Ti3Ru8Al5 (I4mm) by HSE06 → electronic density of states near the Fermi level (within about 0.4 eV) 0.477 states/eV per atom
Zr5Ge3 (P63/mcm), Ta_Zr center (15-fold site), with 5% tantalum by r2SCAN+SOC → electronic density of states near the Fermi level (within about 0.4 eV) 0.530 states/eV per atom
Sr2Zn3Al (P-6m2) by SG4 → electronic density of states near the Fermi level (within about 0.4 eV) 0.652 states/eV per atom
Ru8PtRh3 (P-1), middle pair by HSE06 → electronic density of states near the Fermi level (within about 0.4 eV) 0.781 states/eV per atom
TaPd (P4/nmm), Cd_Pd center, 1 of 16 replaced by r2SCAN → electronic density of states near the Fermi level (within about 0.4 eV) 0.629 states/eV per atom
Zr2CoPd3Ge3 (Amm2) by LDA → electronic density of states near the Fermi level (within about 0.4 eV) 0.654 states/eV per atom
Pt3Ni5GeSi3 (Pm), neutral O_i center, 24-atom supercell by OFR2 → electronic density of states near the Fermi level (within about 0.4 eV) 0.313 states/eV per atom
LaNi2Al3 (P6/mmm), neutral V_Ni center, 54-atom supercell by LDA → electronic density of states near the Fermi level (within about 0.4 eV) 0.627 states/eV per atom